When TlTaO3 (P4mm) is calculated with DFT-HSE06, the calculated lowest direct bandgap is 1.78 eV.
We ran r2SCANh on orthorhombic Ag3AsS4 (Pmn21, No. 31) and found that its calculated lowest direct bandgap is 1.56 eV, its density is 4.83 g/cc and its energy above the lowest-energy combination of other phases is -7 meV per atom.
When wulfenite (PbMoO4) (I41/a) is calculated with DFT-HSE06, the calculated lowest direct bandgap is 4.12 eV, the density is 6.70 g/cc and the energy above the lowest-energy combination of other phases is -75 meV per atom. When it is measured, the density is 6.8 g/cm³ (wulfenite, given as specific gravity).
We ran DFT-r2SCAN on monoclinic potassium tin chloride K2SnCl4 (Cc, No. 9) and found that its calculated lowest direct bandgap is 4.40 eV and its calculated band gap with SOC is 4.23 eV.